First-principles data

With ωB97M-V//ωB97X-D3(BJ), we obtain for the gas-phase fragmentation of the CuS anion to S⁻ and neutral Cu (remark: not checked against measurements) an energy of dissociation at 0 K of 2.74 eV. Calculations on the step in which adsorbed CH2CCH and adsorbed O react to give adsorbed CH2CC and adsorbed OH on Ir(211) with rev-vdW-DF2 yield a d(C–H) at the transition state for the bond being cleaved of 1.53 Å, a H-O bond length in the transition state (forming bond) of 1.13 Å, a magnitude of the imaginary vibrational wavenumber at the saddle point, slab kept rigid of 828 1/cm, a q_Bader(ads) at the TS of -0.97 e and a ΔE_ZPE‡ for the forward reaction of -0.16 eV. With r2SCAN on r2SCAN+rVV10 geometries, we obtain for a free-standing (112) film of 12 cation layers cut from tetragonal (P42/nmc) Hf0.5Zr0.5O2 (indexed on a 3.6 × 3.6 × 5.2 Å cell, Hf and Zr in alternate planes, bare) (remark: not checked against measurements) an E(parent bulk) − E(monoclinic P21/c bulk) of 114.1 meV per cation. Calculations on the reaction O-H* + Ru(tmm)(CO)3 → O-Ru(CO)3(tmm·H)* (Ru(tmm)(CO)3 = tricarbonyl(trimethylenemethane)ruthenium) on amorphous HfO2 with 6.7 OH per nm² (1.19 nm² cell, gas at 10 Pa) with transition-state theory on rev-vdW-DF2//r2SCAN+rVV10 (remark: this method missed its lab check on sticking probabilities; one patch of a glass that a learned potential made) yield an Ea(from adsorbed state, 250 °C) in the Arrhenius rate law of 1.18 eV, a log10 of the forward rate constant from the adsorbed state (s⁻¹) at 250 °C of 0.0, a log10 of the reverse rate constant in s⁻¹ at 250 °C of 4.4 and a log₁₀ of the forward reaction rate per surface site (s⁻¹) at 250 °C, back reaction ignored of -7.3. With PBEsol ΔSCF on r2SCAN+rVV10 geometries, we obtain for a surface O atom (bonded to Si, and to O of the adsorbate; 1.8 Å below the adsorbate-free surface's top heavy atom) beside adsorbed atomic O on alpha-quartz SiO2(0001) bearing 9.7 geminal silanol groups per square nanometer (0.70 nm⁻² coverage) (remark: its lab check passed, but had no case like this; at best metastable, as a reacted form is lower; a bond of the surface opens; less sure, as electrons probably drifted into a level that the hole pulls down) an O 1s core-level binding energy (CLBE, from the surface's pre-adsorption vacuum level, aligned to one measured peak) of 539.00 eV and an O 1s core-level shift with respect to the substrate line of 1.02 eV. Calculations on Se substituting for As at the (110) antiphase boundary in AlAs (F-43m, #216) (after a lateral shift from the ideal structure, charge state +1) with DFT (r2SCAN) (remark: not checked against measurements) yield an E_seg at the site nearest the fault plane, negative for binding of 0.439 eV and an E_seg at the most stable site near the fault, negative for binding of -0.058 eV. With DFT (r2SCAN), we obtain for an O atom (bonded to 1 In, 1 Ga and 1 Zn; 2.64 Å from the defect) at an O vacancy (charge 0; the missing O was bonded to 2 In, 1 Ga and 1 Zn; nearest metals Ga at 2.0 Å, Zn at 2.5 Å, In at 2.6 Å, In at 2.9 Å and Zn at 3.3 Å) in low-density amorphous InGaZnO4 (4.75 g/cm³) (remark: not checked against measurements; a learned potential made the glass; with the core hole its sign may differ) an initial-state O 1s core-level binding energy shift relative to the O average in the defect-free film of 0.04 eV and an O 1s BE shift (initial state only, same atom, defective minus pristine) of 0.06 eV. With DD-PBE0 on r2SCAN+rVV10 geometries, we obtain for the perovskite polymorph of GdScO3 ((001)-oriented film under +2% biaxial strain, space group P21/m) (remark: not checked against measurements; 4f levels left out) a calculated band-gap energy of 6.60 eV. Calculations on an O atom (bonded to 2 In, 1 Ga and 1 Zn; 3.07 Å from the defect) at an O vacancy (charge 0; the missing O was bonded to 1 Ga and 2 Zn; nearest metals Ga at 1.6 Å, Zn at 1.7 Å, Zn at 1.7 Å, Zn at 3.0 Å and Zn at 3.2 Å) in amorphous multicomponent oxide with In, Ga and Zn cations in a mole ratio of 5:1:3 with DFT (r2SCAN) (remark: such values missed their lab check; a learned potential made the glass) yield an electric quadrupole coupling constant C_Q of the O-17 nucleus of 3.16 MHz and an asymmetry ηQ of the quadrupole coupling tensor of 0.42. With transition-state theory on rev-vdW-DF2//r2SCAN+rVV10, we obtain for the reaction NH2* + butanal → N=C4H8* + H2O on AlN(0001) slab in which three of every four top aluminum atoms carry NH2 and the fourth carries NH3 (surface cell area 1.00 nm², p = 10 Pa) (remark: this method missed its lab check on sticking probabilities; a higher saddle may lie on the way; a lower path may exist; a lower, reacted state exists; other bonds change too; the polar slab has an unscreened field; with estimated vibrations) a common logarithm of the net per-site reaction rate in s⁻¹ at 150 °C, competition from other reactions ignored of -20.5, a common logarithm of the net per-site reaction rate in s⁻¹ at 250 °C, competition from other reactions ignored of -16.9, a common logarithm of the net per-site reaction rate in s⁻¹ at 350 °C, competition from other reactions ignored of -14.4 and a common logarithm of the net per-site reaction rate in s⁻¹ at 450 °C, competition from other reactions ignored of -12.6. With ωB97M-V//ωB97X-D3(BJ), we obtain for the gas-phase dissociation TeCl(NEtMe) → Te(NEtMe) + Cl (remark: not checked against measurements) a D_0 of 2.74 eV. Calculations on the gas-phase reaction AsCl2Br → AsCl2 + Br with a collision-limit estimate on ωB97M-V//PBE0-D3(BJ) (remark: not checked against measurements) yield an upper-bound log10 k(p→∞) at 200 °C, with k in s⁻¹ of -9.9, an upper-bound log10 k(p→∞) at 300 °C, with k in s⁻¹ of -5.3 and an upper-bound log10 k(p→∞) at 400 °C, with k in s⁻¹ of -2.1. With r2SCAN + Boltzmann transport with a constant mean free path, we obtain for C14 Laves phase Li2Ca (P63/mmc) (r2SCAN structure) (remark: not checked against measurements) a transverse ordinary magnetoresistance Δρ/ρ0 (three-axis mean, B × mean free path = 100 T·nm) of 7.5 %, a transverse ordinary magnetoresistance Δρ/ρ0 (three-axis mean, B × mean free path = 1000 T·nm) of 110 %, a relative resistivity change from orbital motion in a longitudinal magnetic field, averaged over three axes at Bℓ = 100 T nm of 3.8 % and a relative resistivity change from orbital motion in a longitudinal magnetic field, averaged over three axes at Bℓ = 1000 T nm of 42 %. With DFT (r2SCAN), we obtain for an In atom (bonded to 6 O at 2.06 to 2.33 Å) in amorphous multicomponent oxide with In, Ga and Zn cations in a mole ratio of 5:1:6 (defect-free, melt-quenched sample 1) (remark: such values missed their lab check, which had only other elements; a learned potential made the glass) a ¹¹⁵In quadrupolar coupling constant C_Q of -179 MHz and an asymmetry ηQ of the quadrupole coupling tensor of 0.52. Calculations on the reaction Hf-N-H* + BCl3 → Hf-N-BCl2* + HCl (next cycle's ligand exchange; following N-H* + HfCl4 → N-HfCl3* + HCl and then N-HfCl3* + NH3 → N-HfCl2(NH2)* + HCl and then N-HfCl2(NH2)* + NH3 → N-HfCl(NH2)2* + HCl and then N-HfCl(NH2)2* + NH3 → N-Hf(NH2)3* + HCl; the grafted Hf is bonded to one N and two NH2 of the surface) on β-phase Si3N4(0001) with surface group densities of 6.0 nm⁻² (NH2) and 6.0 nm⁻² (NH) (cell cross-section 1.50 nm² parallel to the surface) with HSE06-D3(BJ)//r2SCAN+rVV10 (remark: not checked against measurements) yield an adsorption energy before reaction (negative if bound) of -2.54 eV, an energy of the separated products relative to the separated reactants of -1.79 eV, an E(adsorbed products) − E(separated reactants), before desorption of -2.36 eV and a desorption energy E_des (gaseous product) of 0.56 eV. With DFT (r2SCAN), we obtain for an In atom (neighbours O at 2.02, 2.11, 2.13, 2.17 and 2.45 Å; nearest metal In at 3.24 Å; 4.25 Å from the defect) at an O vacancy (charge +1; the missing O was bonded to 2 In and 1 Ga; nearest metals Ga at 1.9 Å, In at 2.2 Å, In at 2.6 Å, In at 3.5 Å and In at 3.7 Å) in amorphous In-Ga-Zn oxide (In:Ga:Zn = 3:1:1) (remark: not checked against measurements; a learned potential made the glass; it may ionize in a larger cell; this method's Ga and In couplings were 30 to 70% too small in two measured radicals; the isotropic part lacks core polarization; this form is never the stable one in HSE06) a ¹¹⁵In hyperfine tensor average (Axx + Ayy + Azz)/3 of 398 MHz, a ¹¹⁵In hyperfine interaction along the principal axis of weakest coupling of 392 MHz, a ¹¹⁵In hyperfine interaction along the principal axis of second-strongest coupling of 392 MHz and a principal ¹¹⁵In hyperfine coupling constant of greatest magnitude of 409 MHz. Calculations on the reaction Si-O + HF → Si-F + H-O of one molecule with one Si-O bond in a-SiOCN containing 11 at.% H (Si40O40N18C10H14 cell) (at one 1.65 Å bond picked for a low transition state, with the attacked Si bonded to 1 O, 2 N and 1 C, and the leaving O to 2 Si at an angle of 121° to the bond) with transition-state theory on r2SCAN+rVV10 (remark: not checked against measurements; the glass is a bond-switching model; may be several orders of magnitude too high; the highest of 2 saddles; no tunnelling or back reaction) yield a log₁₀ k (k in s⁻¹, from the reactant complex, 25 °C) of 1.0 and a log₁₀ of the pseudo-first-order rate constant per bond in s⁻¹, in equilibrium with gas at 1 bar and 25 °C of 1.0. Calculations on MoCl5 adsorbed on a full inhibitor layer of butylphosphonic acid (bound by BuPO3H2 + OH* → PC4H10O3* + H2O; 1.4 per nm²), less one molecule per cell, on amorphous WO3, OH coverage 4.1 nm⁻² (native WOx model) (surface cell area 1.46 nm², p = 10 Pa) with transition-state theory on optB88-vdW//r2SCAN+rVV10 (remark: not checked against measurements; one patch of a glass that a learned potential made; with estimated vibrations) yield a log10 of the equilibrium site occupancy (fraction of sites) by the intact molecule at 400 °C, neglecting reactions of -6.3. Calculations on the reaction SiH2Cl* → SiH2* + Cl* (decomposition of an adsorbed fragment; the group's Cl moves to a surface Si atom that is three or more bonds from its site, and its Si atom bonds to a surface Ge atom that is two bonds from its site) at the two atoms of one dimer (Si-SiH2Cl and Si-Cl) on otherwise clean Si0.5Ge0.5(001)-2×1, strained to the lattice of Si (−2.0%) (2.36 nm² cell) with r2SCAN+rVV10 (remark: a state with two lone dangling bonds may have a lower, spin-polarized form; one random arrangement of the alloy; the reference surface relaxed to a lower form) yield a zero-point vibrational energy (ZPVE) correction to the reaction energy of 0.00 eV. With dielectric-dependent range-separated hybrid r2SCAN, we obtain for Ga on Ge's site in free-standing monolayer GeSe (puckered) (remark: such values missed their lab check) a donor level (+/0) above Ev of 0.77 eV, a donor level (+/0) below Ec of 1.88 eV, a position of the +1/0 defect transition level relative to E_vac of -4.74 eV, an acceptor level (0/−) above Ev of 1.38 eV, an acceptor level (0/−) below Ec of 1.27 eV and a position of the 0/-1 defect transition level relative to E_vac of -4.13 eV. With DD-RSH-CAM, we obtain for Br_Se in 2H-WSe2 a r_min(Br–W), charge state q = +1 of 2.57 Å, a displacement of Br from the lattice site in charge state +1 of 0.05 Å, a r_min(Br–W), charge state q = 0 of 2.60 Å and a displacement of Br from the lattice site in charge state 0 of 0.12 Å. Calculations on the transition state for the gas-phase abstraction reaction YCl3 + H → YCl2 + HCl (via the spin-doublet route) with ωB97X-D3(BJ) yield an Y-Cl distance (breaking bond) of 2.80 Å, a Mayer bond index of the breaking Y···Cl bond of 0.33, a H-Cl distance (forming bond) of 1.30 Å and a Mayer bond order of the forming H-Cl bond of 0.91. Calculations on the gas-phase dissociative electron attachment e⁻ + SiHCl2Br → SiHClBr + Cl⁻ with CCSD(T)//ωB97X-D3(BJ) (remark: not checked against measurements) yield a reaction threshold energy from thermochemistry at 0 K of 1.15 eV. Calculations on the gas-phase reaction Pt(MeCp)Me3 + HF → Pt(MeCp)Me2F + CH4 with transition-state theory on ωB97M(2)//PBE0-D3(BJ) (remark: not checked against measurements; the barrier from the reactants' complex may be much higher) yield a decadic logarithm of the rate per molecule (s⁻¹) at T = 200 °C with 100 Pa of the co-reactant of -15.0, a decadic logarithm of the rate per molecule (s⁻¹) at T = 300 °C with 100 Pa of the co-reactant of -11.9 and a decadic logarithm of the rate per molecule (s⁻¹) at T = 400 °C with 100 Pa of the co-reactant of -9.7. Calculations on Ru on Ta's site in Ta3N5 (Cmcm) (on the 8f site with 6 N neighbours at a mean 2.09 Å) with G₀W₀@r2SCAN + r2SCAN relaxation energies (remark: less sure for a partly filled d or f shell; a charge may not be stable; not converged with the cell's size; not checked against measurements) yield a triple acceptor level (2−/3−) above Ev of 2.09 eV. Calculations on the aqueous conversion of [Ce(H3SiO4)(OH)(H2O)6]⁺ (square antiprismatic, doublet, ligand bound by 1 O, protonated at O ×3) to [Ce(H3SiO4)(OH)(H2O)4]⁺ (octahedral, doublet, ligand bound by 1 O, protonated at O ×3) (balanced by liquid water; ligand, in any protonation state: silicate) with ωB97M-V/SMD//B3LYP-D4 with no outer waters (remark: not checked against measurements) yield a standard free energy change ΔG° at 25 °C of 8.9 kJ/mol. With LAK on r2SCAN geometries, we obtain for an O atom (bonded to 3 Ga and 1 Zn; to 2 Ga and 1 Zn without the defect; 2.69 Å from the defect) at an O vacancy holding two H (charge +2; as one H on metal and a hydroxyl; the missing O was bonded to 1 In, 1 Ga and 2 Zn; nearest metals In at 1.8 Å, Zn at 2.0 Å, Zn at 2.2 Å, Ga at 2.4 Å and Zn at 3.6 Å) in amorphous In-Ga-Zn oxide (In:Ga:Zn = 2:1:1) (remark: such values missed their lab check; a learned potential made the glass) an electric quadrupole coupling constant C_Q of the O-17 nucleus of 3.66 MHz. With B2GP-PLYP-D3(BJ)//ωB97X-D3(BJ), we obtain for I⁻ production by DEA to gas-phase BI2 with BI as the neutral fragment (remark: not checked against measurements) a reaction threshold energy from thermochemistry at 0 K of -0.66 eV. Calculations on the gas-phase reaction [ZnH(OH)]2 → 2 ZnH(OH) with a collision-limit estimate on r2SCAN-D4//PBE0-D3(BJ) (remark: not checked against measurements) yield an upper-bound log10 k(p→∞) at 200 °C, with k in s⁻¹ of 0.8, an upper-bound log10 k(p→∞) at 300 °C, with k in s⁻¹ of 3.7 and an upper-bound log10 k(p→∞) at 400 °C, with k in s⁻¹ of 5.7. With r2SCAN ΔSCF on r2SCAN+rVV10 geometries, we obtain for a Si atom (bonded to 2 N and 2 C) of intact adsorbed SiMe2(NMe2)2 on clean (001)-oriented C54 TiSi2 surface (0.64 nm⁻² coverage) (remark: not checked against measurements; the thin slab distorts; the surface is metastable, as it has a lower form) an initial-state part of the Si 2p3/2 shift (relative to Si bonded to 2 N and 2 C in gaseous SiMe2(NMe2)2, after adding the adsorbate-free surface's work function) of 1.58 eV. Calculations on Ge_Zr in baddeleyite (ZrO2) (charge +1, spin 1/2, about C1 symmetry, nucleus: O with 3 Zr at 2.06 to 2.15 Å, 2.62 Å from the atom with the most spin) with PBEsol on HSE06 geometries yield an isotropic ¹⁷O hyperfine constant A_iso of -7.41 MHz, a ¹⁷O anisotropic hfi parameter (A∥ − a)/2 of -16.4 MHz, a ¹⁷O quadrupole coupling constant of -1.25 MHz and a spin density integrated over the atom's Voronoi cell of 0.106 electrons. With r2SCAN + T-matrix and Boltzmann transport, we obtain for Mg on Si's site in 4H-SiC (P63mc) (4H polytype, quasi-cubic (k) Si site, charge -2, no free-carrier scattering, 1e20 defects/cm³, 300 K, relaxation-time approximation) (remark: this method missed its lab check on dopants that give free carriers; the defect's scattering is probably a little low) a frequency at which the cumulative κL reaches 50% of its total of 3.9 THz and a phonon mean free path at 50% cumulative thermal conductivity of 1000 nm.